First-principles data

Crystal	Space group	Case	Functional	Result
Bi2NbO5	P2/c	-	r²SCAN+rVV10	heat of formation -2.0 eV per atom
ScTi4Co3Pd12	R3m	(10-11) surface	r2SCAN meta-GGA	γ_surf 1.9 J m⁻²
NaCo2S4	P2/m, #10	-	r2SCAN meta-GGA	ρ_calc 3.55 g/cc; energy relative to competing phases 54 meV atom⁻¹; cohesive energy per atom 3.81 eV per atom; DOS(E_F) 0.71 per eV per atom
lithiomarsturite (LiCa2Mn2Si5O14(OH))	-	-	r²SCAN+U	G 54 GPa; Young's modulus of elasticity 137 GPa
MnNiAl	I4mm, #107	-	r2SCAN meta-GGA	noncollinear stabilization energy relative to the most stable collinear configuration 16.7 meV per magnetic atom; frozen-geometry noncollinear (NCL) energy gain 14.8 meV per magnetic atom; energy gain of noncoplanar order over the lowest coplanar or collinear state 0.0 meV per magnetic atom; stabilization energy of the most stable spin configuration found, collinear or not, relative to the trial's own configuration 16.7 meV per magnetic atom; spin-spin angle θ_ij of the nearest noncollinear pair 75 deg; net magnetization per magnetic atom after relaxation of the spin directions 0.00 μ_B
SrMg3In	P63/mmc, #194	-	r2SCAN meta-GGA	V/N 31 Å³ per atom
Cs5Fe3O6	P212121, #19	-	r²SCAN+U	G 9 GPa; Young's modulus of elasticity 24 GPa
Na2NbSe3	P-1, #2	-	r²SCAN+rVV10	magnetic moment 0.2 Bohr magnetons per atom
Y2NiSiO6	C2/c, #15	-	r²SCAN+U	heat of formation -3.2 eV per atom
CoAs2O4	P42/mbc	-	r²SCAN+U	heat of formation -1.4 eV per atom
GaGe3Sb	Imma, #74	-	r²SCAN+rVV10	heat of formation 0.0 eV per atom
Ba8Mn3Os4WO24	Pm-3m	-	r²SCAN+U	ρ_calc 7.97 g/cc; energy relative to competing phases 41 meV atom⁻¹; DOS(E_F) 0.08 per eV per atom
SrCu2O3	Cmmm	-	r²SCAN+U	V/N 13 Å³ per atom
Li3In3Sn5	P-43m	-	r²SCAN+rVV10	V/N 27 Å³ per atom
NiFe2SiO6	C2/m, #12	-	HSE06 hybrid DFT	heat of formation -2.0 eV per atom
ZnFe2S4	Pc	-	HSE06 hybrid DFT	calculated E_gap 2.3 eV
A-site-ordered perovskite LaMn3Cr4O12	-	-	r2SCAN meta-GGA	V/N 10 Å³ per atom
BiScTe3	R-3m, #166	-	r²SCAN+rVV10	ρ_calc 6.45 g/cc; energy relative to competing phases 39 meV atom⁻¹; cohesive energy per atom 3.67 eV per atom
Bi2Sb4Te3	P-3m1, #164	-	r²SCAN+rVV10	heat of formation -0.1 eV per atom
WCo2Pt	I-4m2	-	r2SCAN meta-GGA	bulk elastic modulus 254 GPa
BeCN2	Cmc21	-	r2SCAN meta-GGA	V/N 7 Å³ per atom
ZrTiCr2Mn2	Imm2, #44	-	r2SCAN meta-GGA	G 74 GPa; Young's modulus of elasticity 173 GPa
Sn2GeSi	P4/nmm, #129	-	r2SCAN meta-GGA	heat of formation 0.3 eV per atom
chalcocyanite (copper sulfate)	-	-	r²SCAN+U	G 34 GPa; Young's modulus of elasticity 89 GPa